Calculated properties

[PBEsol+DMFT] L12 Ni3Sn [Pm-3m]: largest lasting moment of a d shell in the paramagnet = 0.086 μB, largest instantaneous moment of a d shell = 0.985 μB, mass enhancement of the quasiparticles = 1.591
[MACE-MPA-0 (machine-learned potential)] titanium nickel germanide (TiNiGe) [No. 62], +2% uniaxial deformation along [010]: lowest optical phonon at the zone centre (negative if imaginary) = 81.84 cm⁻¹
[r2SCAN] lead titanate [No. 11], -1.5% (100) biaxial strain: theoretical smallest direct gap = 3.414 eV
[TM] CdZn4Se4Te [Imm2]: mean electron mass = 0.10 m_e